According to r2SCAN+rVV10, nonpolar layered hexagonal Al₀.₇₅Sc₀.₂₅N with its layers held flat and beryllium substituting for 2.08% of the cations and oxygen for 2.08% of the anions (zero stress, one Al₃₅Sc₁₂BeN₄₇O special quasirandom structure (SQS)) has an effective coordination number of Al of 4.6, a mean bond length of Al of 1.963 Å, an effective coordination number of Sc of 4.9, a mean bond length of Sc of 2.103 Å, an effective coordination number of Be of 2.2 and a mean bond length of Be of 1.703 Å.

According to r2SCAN+rVV10, zinc blende AlN with Be on 16.7% of the cation sites and Zr on 16.7% of the cation sites (stress-free, one quasi-random Al32Be8Zr8N48 cell) has an effective coordination number of Al of 4.0, a mean bond length of Al of 1.896 Å, an effective coordination number of Zr of 4.0, a mean bond length of Zr of 2.052 Å, an effective coordination number of Be of 3.8 and a mean bond length of Be of 1.828 Å.